DFT results

According to r2SCAN+rVV10, Cl$_2$ on the siloxane-terminated α-quartz SiO$_2$(0001) surface (coverage 0.70 per nm², intact) has a net atoms-in-molecules (Bader) charge on the adsorbate of 0.01 e and an E$_{vac}$(after adsorption) − E$_{vac}$(before adsorption) of 0.01 eV.

At the rev-vdW-DF2 level, Mo(NH$_3$)Br on Mo/N-terminated β-Mo$_2$N(001) shows a net QTAIM charge on the adsorbate of -0.08 e, a ΔΦ$_{ads}$ at an area of 1.08 nm² per adsorbate of -0.83 eV and a maximum harmonic vibrational wavenumber of the adsorbate of 3443 cm⁻¹.

At the rev-vdW-DF2 level, SiF(CH3)2 adsorbed on Ru(0001) shows a net QTAIM charge on the adsorbate of 0.04 e, a ΔΦ$_{ads}$ at an area of 1.02 nm² per adsorbate of -0.54 eV and a maximum harmonic vibrational wavenumber of the adsorbate of 3032 cm⁻¹.

At the rev-vdW-DF2 level, C2 adsorbed on Mo(110) shows a net QTAIM charge on the adsorbate of -1.46 e, a ΔΦ$_{ads}$ at an area of 1.12 nm² per adsorbate of 0.13 eV and a maximum harmonic vibrational wavenumber of the adsorbate of 1338 cm⁻¹.